Formula, Space group, System, Theory, Remark, Result
Cu₂O₄Sr, I4₁/a, -, DFT-HSE06, -, computed band gap 2.32 eV
AlMgPtRu, F-43m, -, DFT-PBEsol, without LO-TO splitting, top zone-centre optical mode 348 1/cm
F₆NO₂Ru, Cmmm, at 3 GPa, r²SCAN+rVV10, -, volume 11.4 A^3/atom
CuHgNaSe₄Sn, I-4, -2.4% biaxial strain in the (110) plane, DFT-PBEsol, -, computed band gap 0.00 eV
AsNbPTa, Cm, -, DFT-HSE06, doubtful: it includes the strain energy of another functional's geometry, mixing energy relative to Nb₂AsP and Ta₂AsP in the Cm structure -0.256 meV atom⁻¹
As₄B₄GaSb, Imm2, -, DFT-HSE06, -, volume 16.1 A^3/atom
VW2, P-3m1, -, DFT-PBEsol, -, volume 14.8 A^3/atom
Pd5Pb7, I4mm, -, DFT-PBEsol, -, K0 85 GPa